formula, space group, functional, bulk modulus [GPa]
ordered Ba0.5Sr0.5CaOS, No. 156, DFT (PBEsol), 55